crystal & case & functional & remark & activation barrier in the forward direction [eV] \\
\hline
O vacancy close to the interface of polar 4H-SiC surfaces with nitrided SiO$_{2}$ & 0.4 Å into the amorphous SiO2 from interface 1, the Si face, (0001), of 4H-SiC against nitrided SiO2, total charge 0, reaction: Si-Si + NH3 → Si-NH2 + H-Si & HISS & one path at one site in one model; an end point may not be fully relaxed; may include a change elsewhere in the stack; more than one step, with one saddle converged; the path dips below its start; not checked against measurements & 0.65 \\